Simulation summary

Calculations on a KLuS₂(101̄4) [R3̄m]/SiO₂(101̄0) [P3₂21] stack with r²SCAN+rVV10 yield a shortest interatomic distance across the interface of 2.00 angstrom.
With r²SCAN+rVV10, we obtain for a Hf(101̄1) [P6₃/mmc]/CdSnAs₂(110) [I4̄2d] stack a shortest interatomic distance across the interface of 2.55 angstrom and an interface dipole barrier of -0.335 eV.
Calculations on Cmmm Ta5B6(010) on Pm-3m TmTl(110) with r²SCAN+rVV10 yield a shortest interatomic distance across the interface of 2.49 angstrom.
With r²SCAN+rVV10, we obtain for a Hf(101̄0) [P6₃/mmc]/Na₂Te(110) [Fm3̄m] stack, coincidence cell 3 a shortest interatomic distance across the interface of 2.85 angstrom and an interface dipole barrier of 0.913 eV.
Calculations on a NiSb₂(110) [Pnnm]/BaMgF₄(010) [Cmc2₁] stack with r²SCAN+rVV10 yield a shortest interatomic distance across the interface of 2.83 angstrom and an interface dipole barrier of 0.192 eV.
With r²SCAN+rVV10, we obtain for Pa-3 CoS2(100) on R-3m NaInS2(10-14) a shortest interatomic distance across the interface of 2.75 angstrom and an interface dipole barrier of 0.218 eV.
Calculations on a ScS(100) [Fm3̄m]/Ga₂AsP(001) [P4̄m2] [zincblende (100)] stack with r²SCAN+rVV10 yield a shortest interatomic distance across the interface of 2.65 angstrom and an interface dipole barrier of -1.79 eV.
Calculations on Pm-3m YPd3(100) on Pnma CaH2(001) with r²SCAN+rVV10 yield a shortest interatomic distance across the interface of 1.74 angstrom and an interface dipole barrier of 2.40 eV.